[HSE06 (partly with r2SCAN force constants) + T-matrix and Boltzmann transport] 4H-silicon carbide, In_Si, 4H structure, h site of the Si sublattice, defect charge -1, 1 × 10^20 defects per cm³, scattering by free carriers omitted, mean over directions (remark: the same calculation in r2SCAN missed its lab check on dopants that give free carriers; the defect's scattering is probably a little low; from a small supercell, whose images affect the defect strongly): κph at 300 K for a 20 nm phonon-boundary scattering length = 26.4 W m-1 K-1, κph at 300 K for a 100 nm phonon-boundary scattering length = 56.7 W m-1 K-1, κph at 300 K for a 1000 nm phonon-boundary scattering length = 91.5 W m-1 K-1
[ωB97M-V//ωB97X-D3(BJ)] the gas-phase dissociation ScMe2⁻ → ScMe⁻ + CH3 (remark: not checked against measurements): ΔE of dissociation at 0 K = 2.70 eV
[ωB97M-V/C-PCM//B3LYP-D4] Ga–O bond cleavage in GaF2(H2O)-OGa(OH)2(H2O) (a cluster model of Ga2O3) by OH⁻ in aqueous solution, 1 M etchant, +3 explicit H2O, hydrolytic cleavage (remark: this method missed its lab check; the metal has fewer neighbors than in many solids, so may react far more easily than its film; the metal may hold too few waters; ωB97M-V's barriers on metals are below measured ones; forms with a further bridge, which can be much lower, were left out): ΔG‡(25 °C, largest rise from reactants or any earlier minimum) = 26.9 kJ mol⁻¹, log10 of the reaction rate per bond in 1/s from the Eyring equation at 25 °C with 1 M etchant = 8.1
[ωB97M-V//ωB97X-D3(BJ)] the gas-phase dissociative electron attachment e⁻ + SnCl3(O2CH) → SnCl3⁻ + O2CH (remark: not checked against measurements): thermochemical threshold at 0 K = -0.43 eV
[HSE06 on r2SCAN geometries] a-InGaZnO4 obtained at a quenching rate of 3 K ps⁻¹, O atom (bonded to 2 In and 1 Ga at 1.84 to 2.18 Å), melt-quench model no. 7, without defects (remark: such values missed their lab check; a learned potential made the glass): C_Q(¹⁷O) = 4.40 MHz
[DFT-LDA] polar orthorhombic (Pca21) Hf0.5Zr0.5O2 with Sc on 6.25% of the cation sites and compensating vacancies on 1.56% of the O sites, clamped to the polar phase's (001) plane at -2% biaxial strain, in its own lowest orientation, one quasi-random Hf15Zr15Sc2O63 cell (remark: not checked against measurements): smallest pseudocubic lattice constant = 4.896 angstrom, intermediate edge length of the pseudocubic cell = 5.083 angstrom, longest pseudocubic lattice constant = 5.212 angstrom
[GGA-PBEsol] Hf0.5Zr0.5O2 in space group Pca2₁ (No. 29), (111)-oriented film, ε = -1% (biaxial), one Hf16Zr16O64 special quasirandom structure, monodomain, x1 along the long cell axis, x3 along P referenced to fluorite (remark: not checked against measurements): d33,f (clamped film, out-of-plane) = -2.50 pm/V
[PBEsol on rescaled r2SCAN geometries] Al (aluminum) in Fm-3m, freestanding 1.27-nm-diameter nanowire oriented along the [100] direction, 32 atoms in one repeat length (remark: not checked against measurements): energy per atom relative to the bulk crystal at 0 K = 0.389 eV/atom, excess energy per unit nominal surface area at 0 K = 1.23 J m-2
[r2SCAN+rVV10] w-AlN:Sc with Sc at 25% of cation sites, located in every other (0001) cation plane, relaxed lattice, Al36Sc12N48 simulation cell, single ferroelectric domain: e33 piezoelectric coefficient = 1.87 C/m², e31 piezoelectric coefficient = -0.62 C/m², e15 piezoelectric coefficient = -0.31 C/m², e31,f = -1.49 C/m²
[harmonic transition-state theory on rev-vdW-DF2] Al(C2H5)Cl2* → AlCl2* + C2H5* on Al-terminated Al3Ta(110) (remark: this method missed its lab check on barriers; the saddle is mainly another motion than the bond's breaking): log10 of the forward rate coefficient in s⁻¹ at 200 °C = 5.4, log10 of the forward rate coefficient in s⁻¹ at 300 °C = 6.6, log10 of the forward rate coefficient in s⁻¹ at 400 °C = 7.5, log10 of the site-normalized backward rate constant in s⁻¹ at unit coverages, 300 °C = 10.9, reactive sticking coefficient at 300 °C (log10) = 0.0
[a collision-limit estimate on CCSD(T)//PBE0-D3(BJ)] gas-phase reaction GeCl3(NEt2) → GeCl3 + NEt2 (remark: not checked against measurements): log10 of an upper bound on the high-pressure rate constant in s⁻¹ at 200 °C = -14.7, log10 of an upper bound on the high-pressure rate constant in s⁻¹ at 300 °C = -8.7, log10 of an upper bound on the high-pressure rate constant in s⁻¹ at 400 °C = -4.5
[scalar-relativistic MP2] single gas-phase pair of neutral K atoms, state: lowest found, energy reference: free atoms (remark: not checked against measurements): interaction energy ΔE_int at 1.1 Å = 70.63 eV, interaction energy ΔE_int at 1.2 Å = 51.34 eV, interaction energy ΔE_int at 1.3 Å = 37.40 eV, interaction energy ΔE_int at 1.4 Å = 27.39 eV, interaction energy ΔE_int at 1.5 Å = 20.01 eV, interaction energy ΔE_int at 1.6 Å = 14.53 eV
[r2SCAN meta-GGA] Al2O3 (aluminium oxide) in R-3c, corundum-type, uniaxial strain ⊥ (10-10), laterally clamped: minimum eigenvalue of the acoustic tensor at 12% tensile strain = 3.3 GPa
[scalar-relativistic r2SCAN] an isolated pair of neutral Kr and In atoms, lowest electronic state found, the interaction energy over the bare nuclei's repulsion (remark: not checked against measurements): screening function at r = 0.7 Å = 0.0245, screening function at r = 0.8 Å = 0.0171, screening function at r = 0.9 Å = 0.0119, screening function at r = 1 Å = 0.00832, screening function at r = 1.1 Å = 0.00598, screening function at r = 1.2 Å = 0.00439
[RPBE] Mo (molybdenum), Sc_Mo (remark: the same calculation in PBEsol missed its lab check): one third of the trace of the isotropic elastic dipole tensor, Tr(P)/3 (positive if the defect expands the lattice) = 5.1 eV
[RPBE//r2SCAN+rVV10] amorphous SiO2 with 1.4 free OH per nm², etch step (*O)3Si(OH) + HF(g) + H2O(g) → (*O)3SiF + H2O(g) + H2O(g) (HF replacing OH, with H2O as the proton's relay), at the Si that starts bonded to O at 1.62, O at 1.64, O at 1.64 and O at 1.66 Å, whose 1.62 Å bond breaks, 1.45 nm² cell (remark: r2SCAN+rVV10 missed its lab check on barriers; a lower adsorbed state, with the proton already passed, may exist; one patch of a glass that a learned potential made; one site of one small amorphous model; other bonds change too; the surface is metastable, as it has a lower form): activation energy from the adsorbed state = 0.52 eV
[r2SCAN+rVV10] amorphous SiBCN with 8 at.% H (Si28B24N54C8H10 model), reaction Si-C + NH3 → Si-NH2 + H-C of one molecule with one Si-C bond, a single typical 1.81 Å bond between the attacked Si (bound to 2 N, 2 C) and the leaving C (bound to 2 B, 2 Si, angles to the bond 81°, 104°, 132°) (remark: barely checked against measurements; the glass is a bond-switching model; other bonds change too; this glass's gap and easiest reactions may be those of defects; probably about 0.2 eV too low, to judge by coupled cluster on molecules; the attacked bond doesn't fully break): TS energy (relative to the isolated molecule and bare glass) = 3.20 eV, ΔE‡ relative to the molecule's lowest minimum beside the bond = 3.93 eV
[r2SCAN ΔSCF on r2SCAN+rVV10 geometries] OH-terminated m-HfO2(-111) (terminal OH: 2.3 nm⁻², bridging OH: 2.3 nm⁻²), surface Hf atom (bonded to 6 O, and to S of the adsorbate; 1.8 Å below the adsorbate-free surface's top heavy atom) beside intact adsorbed HexSH, coverage = 0.76/nm2 (remark: its lab check passed, but had no case like this; its calibration, in a metal, may not carry over; less sure for a transition metal in a compound): Hf 4f7/2 core ionization energy (relative to the vacuum level of the surface with no adsorbate, calibrated using one experimental peak) = 21.40 eV
[HSE06 on r2SCAN+rVV10 geometries] Lu-doped layered hexagonal Al0.67Sc0.33N (2.08% of cation sites, layers held flat), zero pressure, one Al31Sc16LuN48 SQS (remark: not checked against measurements): total energy difference with respect to the wurtzite phase = 72.3 meV per formula unit
[rev-vdW-DF2] a single Pd adatom on graphene (remark: the same calculation in r2SCAN+rVV10 missed its lab check on barriers): Ea for hopping along the fast-diffusion direction = 0.036 eV
[r2SCAN meta-GGA] amorphous In-Ga-Zn-O (In:Ga:Zn = 5:1:3), O atom (bonded to 2 In and 2 Zn at 2.01 to 2.15 Å), melt-quench model no. 3, without defects (remark: such values missed their lab check; a learned potential made the glass): C_Q(¹⁷O) = -2.28 MHz, EFG tensor asymmetry = 0.65
[r2SCAN-D4/SMD//B3LYP-D4 with no outer waters] complexation reaction [CrF3(H2O)3] + F⁻ ⇌ [CrF4(H2O)2]⁻ + H2O in aqueous solution (remark: the same calculation in ωB97M-V/SMD missed its lab check; the method's mean absolute error on like measurements is 8.8 log units; a structure keeps a stray imaginary mode): log K for binding at 25 °C = 16.3
[HSE06 hybrid DFT] cubic yttrium(III) oxide, P_O (remark: an unsure finite-size correction; the host's gap may be too narrow; not checked against measurements): charge-state transition level (+5/+1) referenced to the VBM = 2.48 eV, charge-state transition level (+5/+1) under the CBM = 3.17 eV
[optB88-vdW//rev-vdW-DF2] IrF3 adsorbed on Ir(211) (remark: the same calculation in rev-vdW-DF2 missed its lab check on binding energies; some starts fell apart, so it may be short-lived): adsorption Gibbs free energy ΔG_ads(T, p) at T = 200 °C and p = 10 Pa, harmonic approximation = -3.07 eV, adsorption Gibbs free energy ΔG_ads(T, p) at T = 300 °C and p = 10 Pa, harmonic approximation = -2.78 eV, adsorption Gibbs free energy ΔG_ads(T, p) at T = 400 °C and p = 10 Pa, harmonic approximation = -2.50 eV
[rev-vdW-DF2] substitutional Ag at the Al site 2.5 Å below the Al/Sc-terminated Al3Sc(111) surface (remark: this method missed its lab check on pure metals): Ag_Al defect formation energy with chemical potentials from solid Ag and solid Al = 0.45 eV, ΔE_seg (this site minus the equivalent site at 4.9 Å depth) = 0.16 eV
[r2SCAN+rVV10 on r2SCAN geometries] In_i in amorphous Al2O3, total charge +2, EF halfway between the band edges, sample mean over cells with the metal at each cell's lowest-energy site (remark: not checked against measurements; a learned potential made the glass): dissolution energy relative to bulk In = 2.06 eV, solution energy referenced to the isolated In atom = -0.59 eV
[r2SCAN ΔSCF on r2SCAN+rVV10 geometries] clean (001)-oriented C54 TiSi2 surface, Co atom (bonded to H and 2 C, and to 2 Si and Ti of the surface) of intact adsorbed CoCp2, coverage = 0.64/nm2 (remark: its lab check passed, but had no case like this; the thin slab distorts; the surface is metastable, as it has a lower form; partly dissociated, with a bond stretched by over 18%; its calibration, in a metal, may not carry over; less sure for a transition metal in a compound): Co 2p3/2 binding energy (referenced to the Fermi level, calibrated to one measured line) = 778.09 eV
[DD-PBE0] interstitial O in amorphous In-Ga-Zn oxide (In:Ga:Zn = 1:1:2), at a site where it rests at charge 0 as a peroxide ion, with O bonded to Ga at 1.93 Å, In at 2.19 Å, and O bonded to In at 2.07 Å, Zn at 2.20 Å, Fermi level at the conduction band minimum, against ½O2 (remark: a learned potential made the glass; not checked against measurements, and a related check on crystals missed; one site in one model): ΔEf (charge 0) = 1.15 eV, ΔEf (charge -2) = -1.57 eV
[HSE06 on r2SCAN geometries] amorphous In-Ga-Zn oxide (In:Ga:Zn = 3:1:1), O atom (bonded to 4 In; 3.11 Å from the defect) at an O vacancy holding one H (charge +1; as H on metal; the missing O was bonded to 1 In and 3 Zn; nearest metals In at 2.0 Å, Zn at 2.1 Å, Zn at 2.2 Å, Zn at 2.7 Å and Zn at 3.2 Å) (remark: such values missed their lab check; a learned potential made the glass; the sign means little, as η is near 1): C_Q(¹⁷O) = -2.60 MHz
[r2SCAN+rVV10] GeH4 on clean NiAl(110), molecularly adsorbed at 1.08 per nm² (remark: at best metastable, as a reacted form is lower in r2SCAN+rVV10): shortest non-bonded adsorbate H to surface Al distance = 3.05 angstrom, largest change in germanium-hydrogen bond length on adsorption = 0.006 angstrom
[HSE06 hybrid DFT] alpha-silicon nitride in P31c, Sn_Si, 6c Wyckoff site, 4 N neighbors, mean distance 1.74 Å (remark: a further charge may be stable): highest stable defect charge state = 0.00 e, lower limit of the stable charge states = -2 e
[r2SCAN meta-GGA] BaRh3Pb6 in Cmcm, r2SCAN cell and atomic positions, with b > a > c: ballistic conductance per unit area across the (111) plane = 0.391 ×10¹⁵ S/m²